DFT results

- CoPt₃ (space group Pmm2): r²SCAN Co-3d N(EF) per eV per Co atom 1.30, Pt-5d N(EF) per eV per Pt atom 0.86
- Ba₂IrN (space group P4/mmm): r²SCAN+rVV10 Ba-5d N(EF) per eV per Ba atom 0.96, Ir-5d N(EF) per eV per Ir atom 0.39, N-2p N(EF) per eV per N atom 0.17